DFT results

- LiAl7 in P4/mmm, #123: isotropic Eliashberg theory in r²SCAN Tc (iso. Eliashberg, r2SCAN, incl. any SOC correction) 1.2 K
- (001)-oriented GaGeSi3As surface in P2_12_12_1, #19: r2SCAN specific surface energy 1.1 J/m^2
- wilkmanite (trinickel tetraselenide): r²SCAN+rVV10 degree of current spin polarization (negative when minority-spin dominated) 38 %, rms electron velocity at the Fermi level 4.21 10⁵ m/s, smallest unscreened plasma frequency for any polarisation direction 3.25 eV, bulk resistivity times mean free path, ρ0λ 20.0 10⁻¹⁶ Ω m², product of bulk resistivity and mean free path along the most favourable axis 18.3 10⁻¹⁶ Ω m², resistivity–mean free path product along the least favorable axis 21.1 10⁻¹⁶ Ω m²
- InGa3N4 in I-42m, #121, carriers: electrons: PBEsol, with the gap widened to HSE06's ion-clamped dielectric constant (Eg increased to the HSE06 value) 5.8, static dielectric constant ε0 with a scissor correction to the HSE06 gap 10.8
- V3MoN4 in P-4m2, (001) surface: r2SCAN specific surface energy 1.3 J/m^2
- Zn2VN3 in Cmc2_1, #36, temperature: 300, carriers: electrons, doping: 19: r2SCAN electron mobility μe at 300 K along the second-highest-mobility axis (AMSET) 102 cm²/Vs, POP share of the total electron scattering rate at 300 K (pure crystal) 95 %, inverse electron lifetime due to polar phonons in the impurity-free crystal at 300 K 17.8 per ps, AMSET carrier mobility at an n-type doping level of 10¹⁹ cm⁻³ and T = 300 K 66 cm²/Vs, AMSET n-type conductivity at 300 K for n = 10¹⁹ cm⁻³ 106 S/cm, maximum n-type power factor along the best axis at 300 K (AMSET) 10.0 μW/(cm K²)
- Y3O in R-3c, #167: r2SCAN calculated band gap 0.0 eV
- LaAg6Cd5 in I4_1/a, #88: r2SCAN ρ 8.99 g/cm^3, formation energy with respect to competing phases 24 meV per atom, cohesive energy of the solid 2.36 eV per atom, D(EF) 0.43 per eV per atom
- CsFeF6 in Cmmm, (131) surface: r²SCAN+U specific surface energy 0.1 J/m^2
- La2BiTh2SbO2NH in Pmm2, #25: r2SCAN E_f -2.2 eV per atom
- Cs4SnO4 in P-421c, (001) surface: r2SCAN specific surface energy 0.3 J/m^2
- Mg2TiO3 in P63/mmc: r2SCAN formation energy with respect to competing phases 39 meV per atom
- hafnon (hafnium silicate): r2SCAN LTC in the direction of easiest heat flow at 300 K from the phonon Boltzmann equation at the r2SCAN level 22.25 W/m·K
- Ti2VO6 in Pmn2_1, #31: r²SCAN+U modulus of elasticity in shear 102 GPa, elastic modulus 259 GPa
- GaAlO3 in P6_3/mmc, #194, temperature: 300, grain: 20: Boltzmann equation in PET-MAD, on a structure that the potential relaxed and DFT didn't Tr(κL)/3 at 300 K (BTE, ML interatomic potential) 10.92 W/m·K, phonon thermal conductivity in the direction of highest conductivity at 300 K from Boltzmann transport calculations with an ML potential 11.03 W/m·K, lattice thermal conductivity along the least conductive direction at 300 K (BTE, machine-learned potential) 10.69 W/m·K, ratio of κL along the most conductive direction to that along the least conductive at 300 K (Boltzmann transport, ML interatomic potential) 1.03, average isotopically pure lattice thermal conductivity at 300 K (BTE, machine-learning potential) 11.00 W/m·K, mean frequency-normalised phonon linewidth at 300 K from MLIP-based Boltzmann transport 2.40 %
- HfZr2TiO8 in P2_1, #4: r²SCAN+rVV10 dn_avg/dP 5.37 10⁻³ per GPa, max. stress optical coefficient (SOC) 17.25 per TPa, maximum acousto-optic figure of merit M2 for longitudinal waves 12.58 10⁻¹⁵ s³/kg, maximum Brillouin figure of merit n⁷p²/(ρv) 943 10⁻⁹ m² s/kg
- PbS in Pnma: HSE06+D3 (remark: with a line 81% as strong at 125 cm⁻¹) HSE06 frequency of the most intense IR mode 99 cm⁻¹
- TlLaTeSe in F-43m, (100) surface: r2SCAN specific surface energy 0.3 J/m^2
- IrBe in P-6m2, #187: r2SCAN modulus of elasticity in shear 132 GPa, elastic modulus 337 GPa
- Mg4VO5 in I4/mmm, #139, temperature: 300: Boltzmann equation in r²SCAN+U (remark: without scattering by spins) isotropically averaged lattice contribution to the thermal conductivity at 300 K (DFT+U, r2SCAN functional) 31.7 W/m·K, lattice thermal conductivity along the least conductive direction at 300 K (BTE, r2SCAN+U) 23.38 W/m·K, ratio of maximum to minimum directional lattice thermal conductivity at 300 K from the Boltzmann transport equation with r2SCAN+U 1.54
- MgMn4Be10As10 in C2/m, #12: r2SCAN compression modulus 84 GPa
- ZnInOF3 in Amm2: r²SCAN+rVV10, without spin-orbit coupling, over all directions electron band mass 0.37 m_e
- MnIrSi3 in Pbcn, #60, temperature: 300: r2SCAN r2SCAN BTE lattice thermal conductivity along c at 300 K 5.43 W/m·K
- BaAu2SnTe4 in P-421c: r2SCAN high-frequency dielectric constant ε∞ (r2SCAN) 8.59
- spinel MgRh2O4 in Fd-3m, #227: r2SCAN αV/3 at 300 K (r2SCAN, full QHA) 4.6 ppm/°C, fraction of the positive contribution to thermal expansion canceled by modes with negative Grüneisen parameters at 300 K (r2SCAN) 7 %, ratio of lattice thermal conductivity to coefficient of linear thermal expansion at 300 K (r2SCAN) 12.33 MW/m
- In7As5S3 in P3m1: r²SCAN+rVV10 net spin moment 0.0 μB per atom
- MgCdTeSe in R3m, #160: r²SCAN+rVV10 LTC in the direction of easiest heat flow at 300 K from the phonon Boltzmann equation at the r2SCAN level 7.02 W/m·K
- Li18ZnNi3Mn4(CO3)8F18 in P3: r2SCAN E_f -2.3 eV per atom
- Cs3VTe4 in Pnma, #62: r²SCAN+rVV10 cell volume per atom 44 A^3/atom
- (110)-oriented ReBe3 surface in Pm-3m, #221: PBEsol specific surface energy 2.7 J/m^2
- GeRuO4 in Cmmm, #65: HSE06 calculated band gap 1.9 eV
- BiIrSe2 in R-3m, #166: r²SCAN+rVV10, from the Fermi surface average plasma frequency 4.19 eV